## GaAs(100)-(2×2), ending in As dimers with one H each, C atom (in C5H16NSi, which has no bond to the surface; bonded to 3 H and Si; C-Si 1.86 Å) of reacted SiMe3(NMe2) (turned into C5H16NSi (with H from the slab, with no bond to the surface)), coverage 0.78 per nm²
r2SCAN+rVV10 results
remark: other products may be lower
bond length C-H: 1.09 Å
height above the adsorbate-free surface's top heavy atom: 5.0 Å

## β-silicon nitride, vacancy–C defect pair (Va_N–C_N), on the N site with 3 Si neighbours at a mean 1.73 Å and the N site with 3 Si neighbours at a mean 1.74 Å, net spin 1 μB at charge -1 and 0 μB at charge -2, in a metastable form at charge -2
DD-r2SCAN + one-dimensional multiphonon theory with HSE06 coupling results
remark: the pair isn't bound at some charges; depends on where the coupling is taken; such values missed their lab check badly, and real capture can be far faster
direct multiphonon capture cross-section at 300 K (electron capture at charge -1): 2.4e-21 cm²

## clean (0001) surface of Co, reaction CoCp2 → Co(C5H5)* + C5H5* (dissociative adsorption), 0.84 nm² cell
RPBE//r2SCAN+rVV10 results
remark: r2SCAN+rVV10 missed its lab check on barriers; a barrierless path may exist; a higher saddle may lie on the way; the saddle covers only part of the step
activation barrier (from the adsorbed state): 0.29 eV
transition-state energy (relative to the separated reactants): 1.06 eV
reverse barrier: 1.34 eV
overall barrier (largest rise from any state to a later one): 1.06 eV

## 6-coordinate surface site on α-AlF3(01-12), reaction Al* + 3 F* + 2 PEt3(g) → Al vacancy + AlF3(PEt3)2(g) at a top Al atom (originally bonded to 6 F), 1.92 nm² cell
ωB97M-V//r2SCAN+rVV10 results
remark: not checked against measurements
overall reaction energy per atom removed: 3.25 eV